First-principles data

With r2SCAN, we obtain for thiospinel ZnCo2S4 a hole polaron mass of 3.8 m_e.

With r2SCAN, we obtain for ordered Cd0.5Zn0.5SiP2 (I-4) a hole polaron mass of 0.57 m_e.